First-principles data

* SiH2I2 on unpassivated, bare Ti(0001), coverage 0.84 per nm², reacted: split into SiH (on Ti), H (on Ti) and 2 × I (on Ti), 1 Si-H and 2 I-Si bonds opened: r2SCAN+rVV10 (remark: the slab's magnetism is unchecked; the slab's magnetism is probably much exaggerated) work function change on adsorption 0.10 eV, magnitude of the adsorbate's Hirshfeld spin moment 0.31 μB
* AlCl3 on Al/Ir-terminated IrAl(110) with 3.9 preadsorbed Al atoms/nm², simulation cell of 1.02 nm² in the surface plane: rev-vdW-DF2 (remark: it may split as it lands) work function change on adsorption 1.08 eV, highest harmonic wavenumber of the adsorbate 522 cm-1
* CH* on Al3Ti(110) (Al-terminated) with 10.7 C per nm² pre-adsorbed, simulation cell of 1.4 nm² in the surface plane: rev-vdW-DF2 (remark: the surface itself rearranges; the layer rearranges into a lower form than its reference; an adsorbed state may be short-lived; the layer has a lower arrangement that the search missed; may include a further rebuilding of the surface) work function change on adsorption -0.14 eV, highest harmonic wavenumber of the adsorbate 2975 cm-1